Computed values

Q: What does DFT-r2SCAN give for Mg3Ni2In [Fd-3m]?
A: The average Bader volume per Mg atom is 7.9 Å³, the average Bader volume per Ni atom is 28.4 Å³ and the average Bader volume per In atom is 21.6 Å³.

Q: What does DFT-r2SCAN give for monoclinic Ca₂InGa₂ [C2/m]?
A: The imaginary part of the dielectric constant due to interband transitions at 3 eV is 14 and the imaginary part of the dielectric constant due to interband transitions at 5 eV is 5.0.

Task: estimate the DFT-r2SCAN result for monoclinic BaUO₂(PO₄)F [P2₁/c].
Answer: electron effective mass along the b axis 40 m_e

Task: estimate the DFT-r2SCAN result for orthorhombic EuPdPb₂ [Cmcm] (remark: metallic, and in good metals electrons carry most of the heat).
Answer: Pugh ratio (K/G) 2.88, compressional wave velocity 2.78 km/s, shear wave velocity 1.36 km/s, average sound velocity 1.52 km/s, Debye temperature 153 K and κ_min 0.35 W/mK

Q: What does DFT-r2SCAN give for trigonal CaPtIrO₆ [P-31c]?
A: The E(VB) − E(VB−1) in the spin channel of the valence-band maximum is 0.07 eV.

Task: estimate the DFT-r2SCAN result for orthorhombic Y₃Ir₃Al [Cmcm].
Answer: ratio of absorption cross-section to particle volume for a small sphere suspended in water at wavelengths of 400 to 700 nm 17 μm²/μm³ and ratio of absorption cross-section to particle volume for a small sphere suspended in water at wavelengths of 700 to 1350 nm 5.0 μm²/μm³

Q: What does DFT-r2SCAN give for rhombohedral ThHfCo₂H₆ [R-3m]?
A: The principal EFG component V_zz at the H site is 0.40 ×10²¹ V/m², the η of the EFG at H is 0.49, the abs(C_Q) for H is 0.028 MHz and the H NQR frequency ν_NQR (highest line) is 0.024 MHz.

Q: What does DFT-r2SCAN give for LaNb4S8 [C2/m]?
A: The average Bader volume per La atom is 23.0 Å³, the average Bader volume per Nb atom is 12.9 Å³ and the average Bader volume per S atom is 26.8 Å³.

Q: What does DFT-r2SCAN give for trigonal K₂Cr₂HAsO₁₀ [P3₂21]?
A: The basal-plane hole effective mass is 14 m_e.

Q: What does r²SCAN+U give for SrMgVF6 [P-31c]?
A: The in-plane (ab) electron effective mass is 0.55 m_e and the effective electron mass in the c direction is 0.57 m_e.

Task: estimate the r²SCAN+rVV10 result for monoclinic C₁₂H₁₂Cu₂O₄S₄ [P2₁/c].
Answer: C11 37.0 GPa, C12 18.5 GPa, C13 12.5 GPa, C22 47.2 GPa, C23 8.9 GPa and C33 20.2 GPa

Task: estimate the r²SCAN+rVV10 result for NaTlIn2Cl4 [P2/m].
Answer: calculated bandgap energy 1.43 eV

Task: estimate the DFT-r2SCAN result for tetragonal Sr₂CaAg₃Sn₄ [P-4m2].
Answer: ε_1 at 633 nm -0.65 and Im(ε) at 633 nm 16

Task: estimate the DFT-r2SCAN result for tetragonal BaAuIn₂Al [I4mm].
Answer: ε_1 at 633 nm -6.9 and Im(ε) at 633 nm 15

Task: estimate the DFT-r2SCAN result for tetragonal MnCo₄Ge₆ [I-42m].
Answer: Drude plasma frequency 2.80 eV, root mean square (RMS) electron velocity on the Fermi surface 3.92 ×10⁵ m/s, λ × ρ_0 26.2 ×10⁻¹⁶ Ω m², minimum plasma frequency 2.04 eV, plasma frequency along the direction where it is highest 3.11 eV and ρλ product along the best axis 21.8 ×10⁻¹⁶ Ω m²

Task: estimate the r²SCAN+rVV10 shifted to the HSE06 gap result for hexagonal K₆CoS₄ [P6₃mc].
Answer: zero-frequency electronic refractive index 1.85, electronic contribution to the dielectric constant 3.43, optical constant n at 589 nm 1.92, double refraction at long wavelengths 0.012, double refraction for 589 nm light 0.020 and V_d 14

Task: estimate the DFT-r2SCAN result for BaSr4Pd2 [Ima2].
Answer: N(E_F) 0.62 per eV per atom

Task: estimate the r²SCAN+rVV10 result for monoclinic Cs₂Pb₂TeSe₂ [C2/m].
Answer: m_e* 0.44 m_e

Task: estimate the r²SCAN+U result for MnP2O6 [C2/c].
Answer: average Bader volume per Mn atom 9.9 Å³, average Bader volume per P atom 2.9 Å³ and average Bader volume per O atom 16.2 Å³

Task: estimate the r²SCAN+rVV10 result for C10H9NO3S [P-1].
Answer: ΔE_hull 278 meV atom⁻¹, energy of cohesion 4.97 eV/atom and calculated density 1.54 g/cm³

Q: What does r²SCAN+rVV10 give for rhombohedral InSbSe₂ [R-3m]?
A: The average Bader volume per In atom is 24.6 Å³, the average Bader volume per Sb atom is 23.6 Å³ and the average Bader volume per Se atom is 29.2 Å³.

Task: estimate the r²SCAN+rVV10 shifted to the HSE06 gap result for monoclinic K₅US₅ [C2/m].
Answer: zero-frequency electronic refractive index 1.97, electronic contribution to the dielectric constant 3.89, optical constant n at 589 nm 2.09, double refraction at long wavelengths 0.015, double refraction for 589 nm light 0.051 and threshold energy for direct absorption of 1 per micrometer 3.01 eV

Task: estimate the DFT-r2SCAN result for monoclinic Na₂Au₃Si₂ [C2/m].
Answer: N(E_F) 0.19 per eV per atom

Q: What does DFT-r2SCAN give for tetragonal RuRhPt₂ [P4mm]?
A: The imaginary part of the dielectric constant due to interband transitions at 0.5 eV is 265, the imaginary part of the dielectric constant due to interband transitions at 0.75 eV is 153, the imaginary part of the dielectric constant due to interband transitions at 1 eV is 102, the imaginary part of the dielectric constant due to interband transitions at 1.25 eV is 69, the imaginary part of the dielectric constant due to interband transitions at 1.5 eV is 45 and the imaginary part of the dielectric constant due to interband transitions at 2 eV is 28.